Q: What does r2SCAN+rVV10 give for an isolated slab with 8 metal-atom layers built from bulk ferroelectric Pca21 ZrO2 in the (110) orientation (polar axis: c, adsorbate: O as peroxide, atoms added per face per cell: 3, cell area: 37 Å²) (remark: not checked against measurements)?
A: The cation Bader charge averaged over cation layer 1 on both sides (layer 1 = outermost) is 2.61 e, the cation Bader charge averaged over cation layer 2 on both sides (layer 1 = outermost) is 2.66 e, the cation Bader charge averaged over cation layer 3 on both sides (layer 1 = outermost) is 2.68 e and the cation Bader charge averaged over cation layer 4 on both sides (layer 1 = outermost) is 2.68 e.

Task: estimate the r2SCAN+rVV10 result for an isolated slab with 4 metal-atom layers built from bulk ferroelectric Pca21 HfO2 in the (011) orientation ([001] polar axis, 1×2 in-plane cell, O²⁻ excess on the positive side and deficit on the negative side of 1 each per 74 Å² cell, sides defined by the as-cut polarization) (remark: not checked against measurements; the film left that phase as it relaxed, and what it became depends on the search).
Answer: average cation Bader charge in cation layer 1 (counted from the positive polar surface) 2.59 e, average cation Bader charge in cation layer 2 (counted from the positive polar surface) 2.61 e, average cation Bader charge in cation layer 3 (counted from the positive polar surface) 2.63 e and average cation Bader charge in cation layer 4 (counted from the positive polar surface) 2.58 e

Q: What does r2SCAN+rVV10 give for a free-standing (110) slab of tetragonal (P42/nmc) Hf0.5Zr0.5O2 with 6 cation layers (Miller indices referred to a 3.6 × 3.6 × 5.2 Å cell, alternating Hf and Zr planes, 1 O each replaced by 2 F per surface per 26 Å² cell) (remark: not checked against measurements; it may have no barrier to the lower form; only metastable)?
A: The cation Bader charge averaged over cation layer 1 (layer 1 at the face with the higher vacuum level) is 2.68 e, the cation Bader charge averaged over cation layer 2 (layer 1 at the face with the higher vacuum level) is 2.67 e, the cation Bader charge averaged over cation layer 3 (layer 1 at the face with the higher vacuum level) is 2.67 e, the cation Bader charge averaged over cation layer 4 (layer 1 at the face with the higher vacuum level) is 2.68 e, the cation Bader charge averaged over cation layer 5 (layer 1 at the face with the higher vacuum level) is 2.67 e and the cation Bader charge averaged over cation layer 6 (layer 1 at the face with the higher vacuum level) is 2.68 e.

Task: estimate the r2SCAN+rVV10 result for an unsupported 4-cation-layer slab model of the rutile (P42/mnm) TiO2 (110) surface (2 by 1 cell, top and bottom faces each with 2 × (O removed, NH put in its place) per 38 Å² cell) (remark: not checked against measurements).
Answer: cation Bader charge averaged over cation layer 1 on both sides (layer 1 = outermost) 2.28 e and cation Bader charge averaged over cation layer 2 on both sides (layer 1 = outermost) 2.34 e